At the DFT-r2SCAN level, tetragonal ZrVRh₆ (#123) shows a formation energy of -0.58 eV/atom.